SiO₂(101) (α-cristobalite, 4.9 single silanols/nm²), band of the C-N stretch of N bonded to C and Mo (mixed with the Mo-N stretch of N bonded to C and Mo; the higher in wavenumber of 2 such; one mode per cell) at the reacting site after the step O-H* + Mo(NtBu)2(NMe2)2 → O-Mo(NtBu)2(NMe2)* + HNMe2, lateral cell size 1.6 nm²
functional: rev-vdW-DF2
remark: such values missed their lab check in r2SCAN+rVV10; the product may have lower forms
harmonic normal-mode frequency: 1232 cm⁻¹